Compound; Space group; Case; Theory; Remark; Result
B1 CHf; -; -; RPBE; -; density of electronic states g(E) within roughly 0.2 eV on either side of the Fermi level 0.138 states/eV per atom
ordered Sc0.5Al0.5N; R-3m; substitutional germanium impurity at the aluminum site, substituted fraction x = 1/7; PW91; doubtful: it includes the strain energy of another functional's geometry; ΔE_sub 3.87 eV
GaB3P4; P-43m; -; PBEsol; -; "polycrystalline shear modulus in the Voigt-Reuss-Hill approximation 112.4 GPa; aggregate Young's modulus Y (VRH) 265.7 GPa; C11 260.5 GPa; C12 78.60 GPa; C44 129.5 GPa; polycrystalline Poisson's ratio ν (Hill average) 0.182"
GeBi2Te4; R3m; -; LDA; -; "polycrystalline shear modulus in the Voigt-Reuss-Hill approximation 27.08 GPa; aggregate Young's modulus Y (VRH) 66.85 GPa; C11 84.84 GPa; C12 21.45 GPa; C13 28.60 GPa"